MACE-MPA-0 (machine-learned potential) run on GeSb7 (R3m) finished: bulk modulus = 35 GPa
PBEsol run on Zn2SSe (P3m1) finished: bulk modulus = 72 GPa
PET-OMAD-S (machine-learned potential) run on CaSnBi2 (P4/mmm) finished: bulk modulus = 47 GPa
PBE run on Hg2ZnSe3 (C2) finished: bulk modulus = 15 GPa
PBE run on Sr6GaN5 (P63/mcm) finished: bulk modulus = 60 GPa
PET-MAD-S 1.6+D3(BJ) (machine-learned potential) run on CsRbMg2I6 (P-6m2) finished: bulk modulus = 17 GPa
rSCAN run on ScAlN2 (P4/mmm) finished: bulk modulus = 233 GPa
PBE run on Pb3Ge5 (Pm) finished: bulk modulus = 40 GPa
PBE run on hcp Ru, at 4 GPa finished: bulk modulus = 337 GPa; vs observed: Ru (P63/mmc) at ambient pressure: bulk modulus = 320.8 GPa (300 K)
EAM (force field) run on Co2PtNi5 (P4/mmm) finished: bulk modulus = 189 GPa
SevenNet-0 (machine-learned potential) run on Ga4PN3 (P-43m) finished: bulk modulus = 89 GPa
SevenNet-0 (machine-learned potential) run on GeCO4 (P2) finished: bulk modulus = 76 GPa